Q: What does DFT-PBEsol give for monoclinic MgCd$_{2}$Sn$_{2}$O$_{5}$ (Cm)?
A: The a-axis length is 12.31 Å, the b lattice parameter is 3.413 Å, the unit cell dimension c is 9.170 Å, the ρ is 6.081 g/cm³, the average nearest-neighbour interatomic distance is 2.058 Å and the cell angle beta (conventional cell) is 126.6 °.